Simulation summary

## amorphous SiO2 with 4.1 OH per nm², C atom (in a molecule with no bond to the surface; bonded to 3 H and C) of intact adsorbed SiMe3(OEt), coverage 0.69 per nm²
PBEsol ΔSCF on r²SCAN+rVV10 geometries results
remark: not checked against measurements; one small patch, and a learned potential made the glass; the surface is metastable, as it has a lower form
core-level C 1s binding-energy shift (relative to C bonded to 3 H and C in gaseous SiMe3(OEt)): -0.27 eV